Calculated properties

orthorhombic TiGeO4 (space group Cmmm); r2SCAN, under hydrostatic pressure; hydrostatic bulk modulus: 236 GPa
cubic double perovskite Sr2AlSbO6; DFT-r2SCAN; hydrostatic bulk modulus: 177 GPa; maximum zone-center phonon frequency without the nonanalytic correction: 822 1/cm